According to r²SCAN, fluorine on the nitrogen site (next to 6 Nb) in ZrNb₃N₄ (P6̄m2) (substituted fraction x = 1/16) has an a-axis lattice constant of 3.023 Å, a cell parameter along the c axis of 11.23 Å, an average nearest-neighbor distance at the 6-coordinate dopant site of 2.339 Å and a ΔV_atom/V_atom of 1.387 %.
At the GGA-PBEsol level, MgAgCl3 (P21/m) shows an a-axis lattice constant of 7.065 Å, a unit-cell parameter b of 3.712 Å, a cell parameter along the c axis of 8.918 Å, a density of 3.407 g/cm3, a mean NN distance of 2.465 Å and a cell angle beta (conventional cell) of 96.22 °.
At the HSE level, the (100) surface of AgSbS (Pnma) (18.5 Å film) shows a VBM depth below vacuum of 5.13 eV.
According to PET-OMAD-S+D3(BJ) (machine-learned potential), a sheet of SnPt2Se6 (P-31m) (1 layer) has a heat of formation of -0.20 eV per atom.
At the r²SCAN level, Ag₂CdSiSTe₃ (P1) shows a calculated band gap of 0.55 eV.
According to GGA-PBEsol, a neutral copper vacancy in CuZn₂GaSe₄ (R3m) (32-atom host supercell) has a mean radial displacement of the defect's first coordination shell (positive outward) of -0.068 Å and a largest atomic shift in the host crystal of 0.124 Å.
At the GGA-PBEsol level, Ta₁₆AlGa (C2/m) (remark: doubtful: the k-mesh, or the interpolation on it, may be too coarse) shows an a-axis lattice constant of 10.41 Å, a unit-cell parameter b of 9.498 Å and a cell angle beta (conventional cell) of 108.8 °.
According to rVV10, Sn2Ge3Te5 (R3m) has a bulk modulus K of 33 GPa.
At the HSE level, Ca₃Mg₄ (P6₃/m) shows a density of states N(E) averaged over approximately EF ± 0.4 eV of 0.624 states/eV per atom.
According to r²SCAN, Nb₃TiC₂Ge₂ (P3m1) has a heat of formation of -0.69 eV per atom.
According to PBEsol+DMFT, rhenium on the manganese site (8-fold site) in Mn₃Al₄ (I4/mmm) (substituted fraction x = 1/15) has a largest paramagnetic-state d-shell local moment at long times of 2.254 Bohr magnetons and a largest unscreened (instantaneous) d-shell local moment of 2.898 Bohr magnetons.
According to GGA-PBEsol, MnFeSi (P6̄2m) has a magnetization M of 1.33 μ_B/atom.